Computed values

Within HSE06, wurtzite Zn0.67Mg0.33O with Na on 8.33% of the cation sites and compensating vacancies on 4.17% of the O sites (stress-free, one quasi-random Zn28Mg16Na4O46 cell) (remark: not checked against measurements) is found to have a c-axis longitudinal speed of sound under open-circuit conditions of 6.49 km s⁻¹.
Within LDA, wurtzite GaN with Ca on 8.33% of the cation sites and Si on 8.33% of the cation sites ((0001) film at 0% biaxial strain, one quasi-random Ga40Ca4Si4N48 cell) (remark: not checked against measurements) is found to have a c-axis longitudinal speed of sound under open-circuit conditions of 7.86 km s⁻¹.